Calculated properties

Crystal & Space group & Case & Theory & Theoretical largest eigenvalue gap in the neighborhood of the Fermi level [eV] & Theoretical E$_{LUMO}$ − E$_{HOMO}$ [eV] \\
\hline
rhombohedral BiSb$_3$S$_3$Te$_3$ & R3m & substitutional P impurity at the Te site (PTe) (next to 3 Sb), 8.33% P substitution & r²SCAN+D3(BJ)-ATM & 0.383 & 0.000 \\
monoclinic ordered Sn$_{0.5}$Si$_{0.5}$O$_2$ & P2 & - & GGA-PBEsol & 2.649 & 2.649 \\
tetragonal ordered Ge$_{0.5}$Si$_{2.5}$N$_4$ & I$\bar{4}$ & neutral Ge on the Si site (GeSi) (site 1 of 2), 28-site supercell & GGA-PBE & 3.544 & 3.544 \\
monoclinic InNbO$_4$ (indium niobate) & P2/c & neutral missing In atom (VIn), 24-site supercell & GGA-PBEsol & 2.903 & 0.052 \\